Simulation summary

With ωB97X-D3(BJ), we obtain for the W(CH₃)₆···CH₃ pre-reaction complex for gas-phase abstraction leading to W(CH₂)(CH₃)₅ + CH₄ (doublet) an entropy difference ΔS vs. free reactants (298 K, 1 bar) of -100.9 J/(mol K), an overall charge on the first reactant's atoms by Hirshfeld (stockholder) partitioning of -0.02 e and a N_α − N_β on the first reactant fragment of 0.04.
Calculations on Au(C₃H₄N₂)(H₂O)+ + C₃H₄N₂ = Au(C₃H₄N₂)₂+ + H₂O (aqueous) (ligand, in any protonation state: imidazole) with ωB97M-V/SMD//B3LYP-D4 with no outer waters (remark: this method missed its lab check; the method's mean absolute error on like measurements is 9.3 log units) yield a log stability constant (log₁₀ K) at 25 °C of 10.8 and a standard Gibbs free energy change for the reaction at 25 °C of -61.9 kJ mol⁻¹.
With r²SCAN-D4/SMD//B3LYP-D4 with no outer waters, we obtain for the aqueous conversion of [Zn(C5H7NO4)(H2O)3] (trigonal bipyramidal, singlet, ligand bound by 1 amine N and 1 carboxyl O) to [Zn(C5H7NO4)(H2O)] (tetrahedral, singlet, ligand bound by 1 amine N and 2 carboxyl O) (balanced by liquid water; ligand, in any protonation state: L-glutamate) (remark: not checked against measurements) a standard free energy change ΔG° at 25 °C of 5.3 kJ mol⁻¹.
With ωB97M-V//r²SCAN+rVV10, we obtain for the ligand transfer F* + AlCl(CH3)2 → CH3* + AlFCl(CH3), which hands CH3 to a top In atom (originally bonded to 6 F) on InF₃(011̄2) surface (1.17 nm² cell) (remark: not checked against measurements) a relative energy of the most stable bound configuration found, referenced to the separated reactants of -3.04 eV and an energy change from the most tightly bound state found to the separated products of 2.70 eV.
Calculations on SiHI₂* on Si-terminated TaSi₂(101̄2) precovered by CH₃O* at 7.9 nm⁻² (1.53 nm² cell) with optB88-vdW//rev-vdW-DF2 (remark: the same calculation in rev-vdW-DF2 missed its lab check on clean surfaces; the surface itself rearranges; the layer rearranges into a lower form than its reference; an adsorbed state may be short-lived; the search may have missed a lower arrangement of the layer; may include a further rebuilding of the surface) yield an E_ads − E_ads(clean surface), positive if weaker of 1.02 eV.
With HSE06 on r²SCAN geometries, we obtain for a Ga atom (bonded to 4 O and 1 H; to 5 O without the defect; 1.78 Å from the defect) at an O vacancy holding two H (charge +2; as one H on metal and a hydroxyl; the missing O was bonded to 1 In, 1 Ga and 1 Zn; nearest metals Ga at 2.1 Å, Zn at 2.2 Å, In at 2.7 Å, Ga at 2.8 Å and Zn at 3.1 Å) in amorphous indium gallium zinc oxide with an atomic ratio of In:Ga:Zn = 1:4:1 (remark: such values missed their lab check; a learned potential made the glass) a C_Q (e²qQ/h) of ⁷¹Ga of 9.9 MHz.
Calculations on gaseous Y(NCO)3 (name: tris(isocyanato)yttrium) with ωB97M-V//ωB97X-D3(BJ) yield an E(cation, optimized) − E(cation, neutral geometry) of -0.62 eV and an anion relaxation energy (E_relaxed − E_neutral geometry) of -0.19 eV.
With DD-RSH-CAM, we obtain for the Au interstitial in corundum-type Ga₂O₃ (remark: a lower state may be missing; spin-orbit coupling matters here, and is left out; less sure for a partly filled d or f shell; the host's gap may be too wide; the guest may have taken a host atom's site; this method missed its lab check) an E(4+/3+) - E_VBM of 2.04 eV, an E_CBM - E(4+/3+) of 3.85 eV, an E(3+/2+) - E_VBM of 2.94 eV, an E_CBM - E(3+/2+) of 2.96 eV, an E(2+/+) - E_VBM of 3.55 eV and an E_CBM - E(2+/+) of 2.34 eV.
Calculations on Mn replacing Al in tetragonal Al₂SbAs (P4̄m2, No. 115) (an ordered alloy, with the pure elements as reservoirs) with HSE06 (remark: a hybrid suits this metal reservoir poorly; not checked against measurements) yield a defect formation enthalpy with the Fermi energy at midgap of 0.20 eV, a thermodynamically stable charge state at E_F = E_VBM + E_g/2 of -1 e, an E_form at the VBM (q = 0) of 0.48 eV and an E_form at the VBM (q = -1) of 0.87 eV.
Calculations on an adsorbed layer of atomic oxygen on the Si/Ti-terminated TiSi(210) surface (axes b < c < a, 10.3 O atoms/nm²) with r²SCAN+rVV10 on rescaled rev-vdW-DF2 geometries (remark: the same calculation in rev-vdW-DF2 missed its lab check on pure metals) yield a mean adsorption energy per adsorbed O atom with respect to gaseous H₂O minus H₂, negative = exothermic of -1.52 eV.
Calculations on a Ga atom (bonded to 4 O; 3.69 Å from the defect) at interstitial H (charge +1; as a hydroxyl; nearest metals Zn at 2.5 Å, Zn at 2.6 Å, Ga at 3.3 Å, Zn at 3.4 Å and In at 3.4 Å) in low-density a-InGaZnO₄ model with ρ = 5.24 g·cm⁻³ with HSE06 on r²SCAN geometries (remark: such values missed their lab check; a learned potential made the glass; includes a lasting rearrangement of the glass) yield a C_Q (e²qQ/h) of ⁷¹Ga of -31.6 MHz.
Calculations on CdTe:P (F-43m, N_P = 2.3×10²⁰ cm⁻³, 1.56% of Te sites) (periodic array of neutral dopants, at the undoped r2SCAN+rVV10 lattice, no spin-orbit coupling) with r2SCAN (remark: not checked against measurements) yield an energy of the VBM above the Fermi level for the undoped host at the same hole concentration, assuming rigid bands of 0.081 eV and a density of states at E_F with the host bands unperturbed and E_F shifted to give the same hole concentration of 4.3e+21 per eV per cm³.
With ωB97X-D3(BJ), we obtain for gaseous Sn(CH3O)4 an electric dipole magnitude of 0.01 D.
Calculations on a vacancy–Al defect pair (v(O)–Al(La)) in A-La₂O₃ (charge +1, spin 1/2, on the O site with 6 La at a mean 2.73 Å, about Cs symmetry, nucleus: Al with 4 O at 1.80 to 1.81 Å, part of the defect, 6.01 Å from the atom with the most spin) with PBEsol on HSE06 geometries yield a quadrupole coupling constant C_Q(²⁷Al) of 7.94 MHz and a site spin magnetisation (Voronoi-cell integration) of 0.008 electrons.
With RPBE-D3(0) on r²SCAN+rVV10 geometries, we obtain for one HF molecule on free-standing trigonal-prismatic (1H) monolayer MoS₂ with a single-ring pore of three Mo and three S columns (dissociated and chemisorbed) (remark: one such state, which may not be the lowest) a total magnetization of 0.00 μB.
Calculations on the band of the free N-H stretch of hydrogen-bonded NH2 bonded to Al (one mode per cell) at the reacting site before the step N-H* + N-Hf(NH2)3* → (N)2Hf(NH2)2* + NH3 (earlier: HfCl4 binds at N-H and loses Cl as HCl, then NH3 replaces the grafted group's Cl with NH2, releasing HCl (three times)) on (101̄0) surface of AlN with one NH₂ group bonded to each outermost aluminum and one hydrogen atom to each outermost nitrogen (0.9 nm² cell) with PBEsol (remark: not checked against measurements; another conformer than in r2SCAN+rVV10) yield an absolute IR intensity A per cell (E-field perpendicular to the surface) of 0.1 km/mol.
With LAK on r²SCAN geometries, we obtain for a Ga atom (bonded to 4 O; 3.34 Å from the defect) at an O vacancy holding one H (charge -1; as H on metal; the missing O was bonded to 1 In and 3 Ga; nearest metals Ga at 1.4 Å, Ga at 2.0 Å, Ga at 2.3 Å, In at 3.1 Å and Ga at 3.3 Å) in amorphous ternary oxide containing indium and gallium in a mole ratio of 1 to 2 (remark: such values missed their lab check; a learned potential made the glass; metals trap two of the electrons, and in HSE06 such forms are almost never as stable as charge +1) a C_Q (e²qQ/h) of ⁷¹Ga of 21.0 MHz.
Calculations on the band of the torsion of OH bonded to Si (mixed with the bend of OH bonded to Hf and Si; one mode per cell) at the reacting site after the step O-H* + HfCl4 → O-HfCl3* + HCl on 4H-SiC(0001) passivated with one OH group per surface silicon (1.0 nm² cell) with rev-vdW-DF2 (remark: an idealized termination; the product may have lower forms) yield a harmonic frequency of 645 cm⁻¹.
Calculations on a Si atom (in Cl2HSi; bonded to H and 2 Cl, and to O of the surface) of reacted SiHCl3 (split into Cl2HSi (on O) and Cl (on Al)) on amorphous Al₂O₃ with 7.2 F atoms/nm² (coverage 0.90 per nm²) with r²SCAN on r²SCAN+rVV10 geometries (remark: one small patch, and a learned potential made the glass; the surface is metastable, as it has a lower form; other products may be lower) yield a net Bader charge of the silicon atom in the ground state of 2.92 e, a q_Bader(Si) with the core hole (hole charge included) of 2.46 e and a screening electrons gained by the adsorbate with the core hole (Bader count, which overstates charge transfer) of 0.29.
With r²SCAN+rVV10, we obtain for SiH2(NEt2)2 adsorbed on a free monolayer of WS2 (coverage 0.72 per nm², intact) a net QTAIM charge of the adsorbate of 0.01 e and a vacuum level shift upon adsorption of 0.16 eV.
Calculations on Y on Hf's site next to a vacancy of O in monoclinic HfO2 (P21/c) (on the O site with 3 Hf neighbours at a mean 2.08 Å, net spin 0 μB at charge -1 and 1 μB at charge -2) with r2SCAN (remark: the pair isn't bound at some charges; one charge would lose its carrier to a band) yield a ΔQ (-1/-2) of 1.93 amu^½ Å and a max. atomic displacement, -1/-2 of 0.11 angstrom.
Calculations on an O atom (bonded to 1 In and 3 Zn; 3.16 Å from the defect) at interstitial H (charge +1; as a hydroxyl; nearest metals Zn at 2.3 Å, Zn at 2.5 Å, Zn at 2.5 Å, Zn at 2.6 Å and Ga at 2.8 Å) in amorphous indium gallium zinc oxide with an atomic ratio of In:Ga:Zn = 2:1:3 with r2SCAN (remark: not checked against measurements; a learned potential made the glass; without the cell's charged background, about 0.2 eV higher per unit of positive charge; with the core hole its sign may differ) yield an initial-state contribution to the O 1s binding energy shift from the average over O atoms in the defect-free film of -0.01 eV and an initial-state chemical shift of the O 1s XPS binding energy from the same atom's defect-free value of 0.06 eV.
With r2SCAN, we obtain for an O atom (bonded to 2 In and 1 Ga; 2.84 Å from the defect) at an O vacancy holding two H (charge +2; as one H on metal and a hydroxyl; the missing O was bonded to 1 In and 2 Ga; nearest metals Ga at 1.8 Å, Ga at 2.0 Å, In at 2.6 Å, In at 3.3 Å and In at 3.3 Å) in amorphous ternary oxide containing indium and gallium in a mole ratio of 2 to 1 (remark: not checked against measurements; a learned potential made the glass; includes a lasting rearrangement of the glass; without the cell's charged background, about 0.2 eV higher per unit of positive charge; with the core hole its sign may differ) an initial-state contribution to the O 1s binding energy shift from the average over O atoms in the defect-free film of -0.13 eV and an initial-state chemical shift of the O 1s XPS binding energy from the same atom's defect-free value of 0.15 eV.
Calculations on the deposition of W(s) from WBr₅(g) and 5/2 CH₃CH(CH₃)OH(g), releasing 5/2 CH₃C(CH₃)O(g) and 5 HBr(g) with RPBE//rev-vdW-DF2 (remark: this method missed its lab check, putting depositions too far uphill) yield an electronic energy of reaction of 2.23 eV, a reaction free energy ΔG(T = 200 °C, p_i = 1 bar for each gas) of -1.24 eV, a reaction free energy ΔG(T = 300 °C, p_i = 1 bar for each gas) of -1.82 eV and a reaction free energy ΔG(T = 400 °C, p_i = 1 bar for each gas) of -2.40 eV.